Crystal; System; Theory; Remark; ΔΔE_TS (covered − clean, each vs. gas phase) [eV]
O2(ads) → 2 O(ads) on the Ru(10-15) surface with a preadsorbed dmpd coverage of 1.2 nm⁻²; 1.69 nm² cell, dmpd: 2,4-dimethylpentadienyl; optB88-vdW//rev-vdW-DF2; "the same calculation in rev-vdW-DF2 missed its lab check on clean surfaces' barriers; the clean surface's value is doubtful; the clean surface's cell may differ in width"; -0.15